Computed values

According to DFT-r2SCAN, AlGaIn2As4 (space group No. 17) has a calculated band gap of 0.86 eV.